DFT (r2SCAN) run on AlSn (space group P63/mmc) finished: volume = 24 Å³/atom
DFT (PBE) run on Ca4PBiO (space group I4mm) finished: lowest optical phonon at the zone centre (negative if imaginary) = 76.95 cm⁻¹
DFT-LDA run on ordered Ga0.625Al0.375Te (space group P3m1) finished: formation energy = -0.3 eV/atom
DFT (PBEsol) run on Na2Mn3VO8 (space group R-3m), at 2 GPa finished: volume = 11 Å³/atom
PET-OMAD-S (machine-learned potential) run on NbMoN2 (space group P-3m1), uniaxial [0001] strain of -1.5% finished: volume = 10 Å³/atom
B3PW91 run on B2 potassium chloride finished: calculated smallest direct gap = 7.044 eV; vs lab value: KCl (NaCl structure, Fm-3m): band gap = 8.5 eV (approximate value)
PBE0@PBE run on SnPtS2Se2 (space group P3m1), shear strain of +3.38% between the [11-20] and [0001] directions finished: calculated band gap = 1.2 eV
WC run on A-gadolinium oxide finished: largest spin moment on one atom = 6.905 μB